Computed values

According to rev-vdW-DF2, the reaction Ru(C2H5)Cp(CO)2* → Ru(cyclo[CCHCHCHCH])(C2H5)(CO)2* + H* on Ru(10-15) precovered with 1.8 (Cp) per nm² (simulation cell of 1.69 nm² in the surface plane) (remark: this method missed its lab check on clean surfaces' barriers) has a transition-state energy relative to the adsorbed reactant of 0.21 eV and a transition-state energy relative to the gas-phase reactant of -2.93 eV.